Compound & Symmetry & Functional & Remark & Result \\
\hline
tetragonal ZnV$_{2}$Se$_{4}$ & I4$_{1}$/amd, #141 & r2SCAN + SOC & - & anisotropy constant K -0.77 MJ/m³; MAE -0.36 meV per magnetic atom \\
orthorhombic GeO$_{2}$ & Ama2, #40 & DFT (r2SCAN) & - & Ge RMS displacement per axis at 298 K 0.096 Å; O RMS displacement per axis at 298 K 0.127 Å \\
CoNiIr & Imm2 & DFT (r2SCAN) & - & η$_{Q}$(Ni) 0.11 \\
hexagonal Sc$_{3}$Ir$_{3}$Ge$_{2}$Si & P$\bar{6}$2m, #189 & DFT (r2SCAN) & - & electric field gradient V$_{zz}$ at Ir 10.2 ×10²¹ V/m²; η$_{Q}$(Ir) 0.16 \\
cubic YbRh$_{3}$C & Pm$\bar{3}$m, #221 & DFT (r2SCAN) & - & N_5d(E$_{F}$) of Yb in states/(eV·Yb atom) 0.054; N_4f(E$_{F}$) of Yb in states/(eV·Yb atom) 4.29; N_4d(E$_{F}$) of Rh in states/(eV·Rh atom) 0.91; N_2p(E$_{F}$) of C in states/(eV·C atom) 0.028 \\
K2DyBiS4 & P2/m & hybrid DFT (HSE06) & 4f levels left out & theoretical band gap including spin-orbit coupling 2.32 eV; theoretical SOC-corrected minimum direct gap 2.41 eV \\
rhombohedral IrNa$_{2}$KCl$_{6}$ & R3, no. 146 & r2SCAN+rVV10 & - & electric field gradient V$_{zz}$ at Ir 0.45 ×10²¹ V/m²; η$_{Q}$(Ir) 0.00 \\
Mn2PtO6 & P321 & DFT (r2SCAN) & - & T$_{C}$ 110 K; magnetic ordering temperature in the mean-field approximation 166 K; Θ$_{CW}$ -240 K; magnon band width 33 meV \\
trigonal BaRuSbO$_{6}$ & P312, #149 & DFT (r2SCAN) & - & O c-axis RMS displacement at 298 K 0.099 Å; 298 K rms displacement ⟨u_⊥c²⟩^(1/2) of oxygen atoms 0.091 Å \\
Bi3SeS3 & P21/m & HSE06 + SOC & - & undoped Seebeck coefficient at room temperature in the density-of-states scattering model -3 μV/K; undoped Seebeck coefficient at 600 K in the density-of-states scattering model 2 μV/K; undoped Seebeck coefficient at 900 K in the density-of-states scattering model 8 μV/K \\
monoclinic Ba$_{2}$Pd$_{6}$AuSb & C2/m, #12 & DFT (r2SCAN) & - & electric field gradient V$_{zz}$ at Au -41.6 ×10²¹ V/m²; η$_{Q}$(Au) 0.24 \\
BaTaNiS3 & P21/m & DFT (r2SCAN) & - & closest Ni–S contact distance 2.16 Å; closest Ta–S contact distance 2.45 Å; closest Ba–S contact distance 3.09 Å \\